Calculated properties

Task: estimate the transition-state theory on ωB97M-V//r2SCAN+rVV10 result for HfCl4 adsorbed on a full inhibitor layer of trimethoxy(propyl)silane (bound by Si(nPr)(OMe)3 + H* → SiC5H13O2* + CH4O; 2.0 per nm²), less one molecule per cell, on amorphous WO3, OH coverage 4.1 nm⁻² (native WOx model) (simulation cell cross-section 1.46 nm²) (remark: not checked against measurements; one patch of a glass that a learned potential made; with estimated vibrations).
Answer: Arrhenius activation energy for molecular desorption (250 °C) 1.74 eV, log10 of the molecular desorption rate constant in s⁻¹ at 150 °C -3.0, log10 of the molecular desorption rate constant in s⁻¹ at 250 °C 1.0 and log10 of the molecular desorption rate constant in s⁻¹ at 350 °C 3.7

Task: estimate the optB88-vdW//r2SCAN+rVV10 result for the reaction [C4H9S]* + HfCp2Me2 → Me* + [C4H9S]Hf(C5H5)2Me (HfCp2Me2 = bis(cyclopentadienyl)dimethylhafnium) at a full inhibitor layer of butanethiol (bound by BuSH → C4H9S* + ½ H2; 6.1 per nm²), less one molecule per cell, on clean W(110) surface (simulation cell cross-section 1.48 nm²) (remark: not checked against measurements; from a constrained structure, not a true saddle; the reference layer relaxed to a lower form).
Answer: ΔE‡ relative to the separated reactants 4.41 eV and surface reaction barrier starting from the adsorbed state 5.19 eV

Q: What does transition-state theory on rev-vdW-DF2//r2SCAN+rVV10 give for the reaction O-[C4H12NSi]* + MoO2Cl2 → O-MoO2Cl* + [C4H12NSi]Cl at a full inhibitor layer of bis(dimethylamino)dimethylsilane (bound by SiMe2(NMe2)2 + H* → SiC4H12N* + C2H7N; 1.7 per nm²), less one molecule per cell, on amorphous HfO2 with 6.7 OH per 100 Å² of surface (1.19 nm² supercell, gas pressure 10 Pa) (remark: not checked against measurements; one patch of a glass that a learned potential made; with estimated vibrations)?
A: The log₁₀ of the net reaction rate per surface site (s⁻¹) at 250 °C, side reactions ignored is -6.8, the log₁₀ of the net reaction rate per surface site (s⁻¹) at 400 °C, side reactions ignored is -5.4 and the log₁₀ of the net reaction rate per surface site (s⁻¹) at 550 °C, side reactions ignored is -4.6.

Q: What does transition-state theory on rev-vdW-DF2//r2SCAN+rVV10 give for the reaction Ru(EtCp)2 → C14H17Ru* + H* (by C-H scission; Ru(EtCp)2 = bis(ethylcyclopentadienyl)ruthenium) at a full inhibitor layer of (dimethylamino)dimethyl(octyl)silane (bound by SiMe2(nOct)(NMe2) → SiC12H28N* + ½ H2; 1.3 per nm²), less one molecule per cell, on clean Cu(111) surface (1.48 nm² supercell, gas pressure 10 Pa) (remark: not checked against measurements; assumes that the H is carried off; with estimated vibrations)?
A: The log₁₀ of the net reaction rate per surface site (s⁻¹) at 150 °C, side reactions ignored is -4.0, the log₁₀ of the net reaction rate per surface site (s⁻¹) at 250 °C, side reactions ignored is -3.3 and the log₁₀ of the net reaction rate per surface site (s⁻¹) at 350 °C, side reactions ignored is -2.8.

Task: estimate the r2SCAN+rVV10 result for the reaction O-H* + Ru(tmm)(CO)3 → O-Ru(CO)3(tmm·H)* (Ru(tmm)(CO)3 = tricarbonyl(trimethylenemethane)ruthenium) at a full inhibitor layer of 1,3-diisopropylimidazol-2-ylidene (bound by IiPr + H* → C9H17N2*; 0.7 per nm²) on methylated amorphous SiO2 with 2.8 Si-CH3/nm² and 1.4 OH/nm² (model of SiOCH) (simulation cell cross-section 1.45 nm²) (remark: one patch of a glass that a learned potential made; the slab may have a lower form).
Answer: net Bader charge of the reacting O atom at the TS -1.44 e, net Bader charge of the reacting H atom at the TS 0.49 e, net Bader charge of the reacting Ru atom at the TS 1.00 e and net Bader charge of the reacting C atom at the TS -0.17 e

Q: What does optB88-vdW//r2SCAN+rVV10 give for the reaction Ru(EtCp)2 → C14H17Ru* + H* (by C-H scission; Ru(EtCp)2 = bis(ethylcyclopentadienyl)ruthenium) at a full inhibitor layer of butanethiol (bound by BuSH → C4H9S* + H*; 2.5 per nm²), less one molecule per cell, on bare (100) face of TiC (simulation cell cross-section 1.21 nm²) (remark: not checked against measurements)?
A: The ΔE_r for forming the adsorbed products from the non-interacting reactants is -0.23 eV.

Task: estimate the transition-state theory on rev-vdW-DF2//r2SCAN+rVV10 result for the reaction Hf(MeCp)2Me(OMe) → C14H19HfO* + H* (by C-H scission; Hf(MeCp)2Me(OMe) = methoxo(methyl)bis(methylcyclopentadienyl)hafnium) on clean Ru(0001) surface (1.01 nm² supercell, gas pressure 10 Pa) (remark: this method missed its lab check on sticking probabilities; crowded by its periodic images; other bonds change too; the adsorbed molecule has a nearly broken bond).
Answer: Arrhenius E_a of the reaction from the adsorbed state at 250 °C 0.06 eV and lg(k/s⁻¹) for the reaction starting from the adsorbed state, 250 °C 12.7

Task: estimate the optB88-vdW//r2SCAN+rVV10 result for Mo(CO)6 adsorbed on a full inhibitor layer of iodoethane (bound by EtI → C2H5* + I*; 2.6 per nm²), less one molecule per cell, on bare Mo(110) (1.54 nm² cell) (remark: not checked against measurements; it binds more strongly between the inhibitors).
Answer: E_ads of the molecule (negative = bound) -0.72 eV

Q: What does rev-vdW-DF2//r2SCAN+rVV10 give for tricarbonyl(trimethylenemethane)ruthenium adsorbed on a full inhibitor layer of (dimethylamino)trimethylsilane (bound by SiMe3(NMe2) + H* → SiC3H9* + C2H7N; 2.8 per nm²) on wurtzite CoO(0001) with 5.7 bridging OH per nm² (a model of cobalt's native oxide) (1.40 nm² cell) (remark: not checked against measurements; this method nearly closes the oxide's gap)?
A: The E_ads of the molecule (negative = bound) is -0.33 eV.

Q: What does transition-state theory on r2SCAN+rVV10 give for the reaction N-H* + Si(NCO)4 → N-Si(NCO)3* + HNCO on amorphous Si3N4 with 4.3 NH2 and 4.3 NH per nm² (1.16 nm² cell, gas at 10 Pa) (remark: this method missed its lab check on sticking probabilities; its edge-sharing tetrahedra may be unusually reactive; one patch of a glass that a learned potential made; the slab has a lower form)?
A: The log₁₀ of the net reaction rate per surface site (s⁻¹) at 150 °C, side reactions ignored is 1.5, the log₁₀ of the net reaction rate per surface site (s⁻¹) at 250 °C, side reactions ignored is 0.4, the log₁₀ of the net reaction rate per surface site (s⁻¹) at 350 °C, side reactions ignored is -0.3 and the log₁₀ of the net reaction rate per surface site (s⁻¹) at 450 °C, side reactions ignored is -0.9.

Task: estimate the optB88-vdW//r2SCAN+rVV10 result for the reaction [C4H9S]* + Ru(tmm)(CO)3 → [C4H9S]Ru(tmm)(CO)2* + CO (Ru(tmm)(CO)3 = tricarbonyl(trimethylenemethane)ruthenium) at a full inhibitor layer of butanethiol (bound by BuSH + OH* → C4H9S* + H2O; 5.8 per nm²), less one molecule per cell, on hydroxyl-covered hexagonal La2O3(0001) (OH coverage 10.0 nm⁻²) (simulation cell cross-section 1.20 nm²) (remark: not checked against measurements; other bonds change too; the slab has a lower form; the surface has many forms, and lower ones may exist).
Answer: ΔE_r for forming the adsorbed products from the non-interacting reactants 1.67 eV and overall energy change of reaction from isolated reactants to isolated products 1.71 eV

Task: estimate the r2SCAN+rVV10 result for the reaction C2H5* → C2H4 + H* at a full inhibitor layer of iodoethane (bound by EtI → C2H5* + I*; 1.7 per nm²) on bare (100) face of TiN (simulation cell cross-section 1.78 nm²).
Answer: net Bader charge of the reacting H atom at the TS -0.40 e

Task: estimate the transition-state theory on rev-vdW-DF2//r2SCAN+rVV10 result for the reaction O-H* + SiH4 → O-SiH3* + H2 on amorphous Al2O3 with 7.2 OH per 100 Å² of surface (1.11 nm² supercell, gas pressure 10 Pa) (remark: this method missed its lab check on sticking probabilities; a higher saddle may lie on the way; an unconfirmed saddle; an upper limit; from a constrained structure, not a true saddle; one patch of a glass that a learned potential made; other bonds change too; the slab has a lower form).
Answer: log10 of the reverse rate constant in s⁻¹ at 250 °C 1.1

Q: What does transition-state theory on ωB97M-V//r2SCAN+rVV10 give for the reaction Si-H* + Ru(dmbd)(CO)3 → Si-Ru(CO)3(dmbd·H)* (Ru(dmbd)(CO)3 = tricarbonyl(2,3-dimethylbutadiene)ruthenium) on H-terminated 4H-SiC(0001) (one H per surface Si atom) (0.98 nm² supercell, gas pressure 10 Pa) (remark: r2SCAN+rVV10 missed its lab check on sticking probabilities; on the hexagonally stacked one of this polytype's two terraces; with estimated vibrations)?
A: The lg(k/s⁻¹) for the reaction starting from the adsorbed state, 250 °C is -7.9.

Task: estimate the rev-vdW-DF2//r2SCAN+rVV10 result for the reaction Ru(EtCp)(NC4H4) → Ru(NC4H4)* + EtCp* (Ru(EtCp)(NC4H4) = (ethylcyclopentadienyl)(pyrrolyl)ruthenium) on bare Pt(111) (1.07 nm² cell) (remark: r2SCAN+rVV10 missed its lab check on barriers; crowded by its periodic images; its electronic state is in doubt).
Answer: ΔE‡ relative to the separated reactants -0.95 eV and max ΔE‡ from a minimum on the path 0.97 eV

Q: What does transition-state theory on rev-vdW-DF2//r2SCAN+rVV10 give for the reaction Mo(NtBu)2(NMe2)2 → MoC12H30N4(H)* (in which the surface's Si-H bond parts, with what it took from the surface in brackets; Mo(NtBu)2(NMe2)2 = bis(tert-butylimido)bis(dimethylamido)molybdenum) on H-passivated Si(100)-2×1 with each dimer atom bonded to one H (2.36 nm² supercell, gas pressure 10 Pa) (remark: this method missed its lab check on sticking probabilities; from a constrained structure, not a true saddle; other bonds change too; the product can fall back, so it assumes a further step that takes 1 s; with estimated vibrations)?
A: The log₁₀ of the net reaction rate per surface site (s⁻¹) at 150 °C, side reactions ignored is -11.5, the log₁₀ of the net reaction rate per surface site (s⁻¹) at 250 °C, side reactions ignored is -12.3, the log₁₀ of the net reaction rate per surface site (s⁻¹) at 350 °C, side reactions ignored is -12.8 and the log₁₀ of the net reaction rate per surface site (s⁻¹) at 450 °C, side reactions ignored is -13.1.

Q: What does r2SCAN+rVV10 give for the reaction Hf(NMe2)4 → Hf(NMe2)3* + NMe2* (Hf(NMe2)4 = tetrakis(dimethylamido)hafnium) at a full inhibitor layer of ethanol (bound by EtOH → C2H5O* + H*; 5.1 per nm²), less one molecule per cell, on bare TiSi2 (C54) (001) (simulation cell cross-section 1.57 nm²) (remark: not checked against measurements; the slab has a lower form)?
A: The ΔE_r for forming the adsorbed products from the non-interacting reactants is 0.38 eV.

Task: estimate the r2SCAN+rVV10 result for the reaction SiMe3(NMe2) → C5H14NSi* + H* (by C-H scission, on the surface's metal atoms; SiMe3(NMe2) = (dimethylamino)trimethylsilane) on bare β-Mo2N(001) (simulation cell cross-section 1.44 nm²) (remark: r2SCAN+rVV10's magnetism here may be an artefact; the slab has a lower form).
Answer: net Bader charge of the reacting Mo atom at the TS 0.83 e, net Bader charge of the reacting C atom at the TS -1.04 e and net Bader charge of the reacting H atom at the TS -0.11 e

Q: What does r2SCAN+rVV10 give for bis(cyclopentadienyl)ruthenium adsorbed on hydroxylated (0001) surface of wurtzite ZnO with 5.6 bridging OH groups per nm² (simulation cell cross-section 1.08 nm²) (remark: the polar slab has an unscreened field)?
A: The dipole moment change per cell upon adsorption (positive end outward = positive) is 0.02 e Å, the zero-point energy (ZPE) contribution to the adsorption energy is 0.02 eV and the harmonic adsorption entropy at 250 °C and 1 bar is -156 J/(mol K).

Task: estimate the ωB97M-V//r2SCAN+rVV10 result for the reaction Ge-H* + Hf(NMe2)4 → Ge-NMe2* + HfH(NMe2)3 (Hf(NMe2)4 = tetrakis(dimethylamido)hafnium) on H-passivated Ge(100)-2×1 with each dimer atom bonded to one H (simulation cell cross-section 1.28 nm²) (remark: r2SCAN+rVV10 missed its lab check on barriers; a lower path may exist).
Answer: surface reaction barrier starting from the adsorbed state 0.96 eV and ΔE‡ relative to the separated reactants 0.16 eV

Task: estimate the transition-state theory on rev-vdW-DF2//r2SCAN+rVV10 result for the reaction Hf(NMe2)4 → C8H23HfN4* + H* (by C-H scission; Hf(NMe2)4 = tetrakis(dimethylamido)hafnium) on bare CoSi2(111), ending in a Si-Co-Si trilayer (1.10 nm² cell, gas at 10 Pa) (remark: this method missed its lab check on sticking probabilities).
Answer: log10 of the reverse rate constant in s⁻¹ at 250 °C 10.0

Task: estimate the HSE06-D3(BJ)//r2SCAN+rVV10 result for the reaction Ru(tmm)(CO)3 → Ru(tmm)(CO)2* + CO (Ru(tmm)(CO)3 = tricarbonyl(trimethylenemethane)ruthenium) at a full inhibitor layer of 3-hexyne (bound by hexyne + H* → C6H11*; 2.7 per nm²), less one molecule per cell, on a-MoO3 with 4.1 OH/nm² (Mo native oxide model) (simulation cell cross-section 1.46 nm²) (remark: not checked against measurements; an unconfirmed saddle; one patch of a glass that a learned potential made).
Answer: shift of the transition-state energy by the inhibitor, inhibited less uninhibited surface, each at its best site 0.21 eV

Task: estimate the r2SCAN+rVV10 result for the reaction MoO2Br* + H2 → MoHO2* + HBr on amorphous Ta2O5 with 4.7 OH per nm² plus the O-MoO2Br* groups left by O-H* + MoO2Br2 → O-MoO2Br* + HBr (simulation cell cross-section 1.27 nm²) (remark: not checked against measurements; one patch of a glass that a learned potential made; the precursor's own reaction is doubtful; the slab has a lower form).
Answer: ΔE‡ relative to the separated reactants 1.43 eV, ΔE_r for forming the adsorbed products from the non-interacting reactants 1.19 eV, overall energy change of reaction from isolated reactants to isolated products 1.55 eV and product desorption energy 0.36 eV

Task: estimate the RPBE//r2SCAN+rVV10 result for the reaction butanal → C4H7O* + H* (by C-H scission, with the H going to the surface's N) on pristine cubic TaN(100), distorted (simulation cell cross-section 1.54 nm²) (remark: r2SCAN+rVV10 missed its lab check on barriers; its electronic state is in doubt; the ideal slab's distortion is peculiar to this cell).
Answer: ΔE‡ relative to the separated reactants 0.30 eV

Task: estimate the transition-state theory on optB88-vdW//r2SCAN+rVV10 result for the reaction [C4H7O]* + MoCl5 → Cl* + [C4H7O]MoCl4* at a full inhibitor layer of butanal (bound by butanal → C4H7O* + ½ H2; 6.1 per nm²) on clean Co(0001) surface (1.47 nm² supercell, gas pressure 10 Pa) (remark: not checked against measurements; a structure isn't fully relaxed; an upper limit; from a constrained structure, not a true saddle; the adsorbed precursor is ionized, so this holds only at about one per cell; the final products' energy is unknown; the top may be a constrained point on the way into the layer; the true top may be higher; with estimated vibrations).
Answer: log₁₀ of the net reaction rate per surface site (s⁻¹) at 250 °C, side reactions ignored -27.4, log₁₀ of the net reaction rate per surface site (s⁻¹) at 400 °C, side reactions ignored -21.5 and log₁₀ of the net reaction rate per surface site (s⁻¹) at 550 °C, side reactions ignored -17.7